Simulation summary

Compound, Space group, Case, Functional, Result
scandium aluminum nitride (ScAlN2), No. 123, "(110) surface plane, thickness t = 6.5 Å", GGA-PBE, ionization potential 3.63 eV
intermetallic PdAuSn8, No. 21, -, GGA-PBE, density 8.151 g/cm^3; mean NN distance 2.841 Å; a-axis lattice constant 6.625 Å; lattice constant b 11.78 Å; lattice parameter c 6.542 Å; average distance between Au and its 8 nearest neighbours 2.919 Å